Calculated properties

GGA-PBEsol run on hexagonal Y5Ge3C in P63/mcm, hexagonal, (10-11)-oriented surface finished: surface energy = 1.2 J/m²
r2SCAN meta-GGA run on monoclinic Sn3As2O in Cm, monoclinic, (301)-oriented surface finished: surface energy = 0.3 J/m²
r2SCAN meta-GGA run on tetragonal Ta2Si in I4/mcm, tetragonal, (110)-oriented surface finished: surface energy = 3.1 J/m²
r2SCAN meta-GGA run on cubic Ba4Al6O12Te in I-43m, cubic, (310)-oriented surface (remark: perhaps lowered by a distortion) finished: surface energy = 1.3 J/m²
r2SCAN meta-GGA run on rhombohedral TaNi in R-3m, rhombohedral, (01-15)-oriented surface finished: surface energy = 2.8 J/m²
GGA-PBEsol run on cubic Cu24Al7Sn in Fm-3m, cubic, (100)-oriented surface finished: surface energy = 1.8 J/m²
r2SCAN meta-GGA run on tetragonal Lu3Y4Pd4 in I4/mmm, tetragonal, (107)-oriented surface finished: surface energy = 1.2 J/m²
r2SCAN meta-GGA run on orthorhombic TiOI2 in Cmc21, orthorhombic, (110)-oriented surface (remark: perhaps lowered by a distortion) finished: surface energy = 0.0 J/m²
r2SCAN meta-GGA run on tetragonal Na3TaS4 in P-421c, tetragonal, (101)-oriented surface (remark: may be polar) finished: surface energy = 0.5 J/m²
r²SCAN+rVV10 run on tetragonal LiInHf2S6 in I41/amd, tetragonal, (001)-oriented surface finished: surface energy = 0.6 J/m²
r2SCAN meta-GGA run on Ti2FeCo3GaGe in P4/nmm, (001) surface finished: surface energy = 2.4 J/m²
r²SCAN+rVV10 run on trigonal Zn2GeTe4 in P-3m1, trigonal, (11-22)-oriented surface finished: surface energy = 0.3 J/m²
r2SCAN meta-GGA run on LiNiAl2 in Fm-3m, (111) surface, no spin finished: surface energy = 1.4 J/m²
r2SCAN meta-GGA run on cubic Ba2AlTaO6 in Fm-3m, cubic, (210)-oriented surface finished: surface energy = 1.4 J/m²
r2SCAN meta-GGA run on Zr19N20 in R-3m, (0001) surface finished: surface energy = 0.2 J/m²
r²SCAN+rVV10 run on monoclinic SrCaBe2O4 in Pc, monoclinic, (010)-oriented surface finished: surface energy = 1.1 J/m²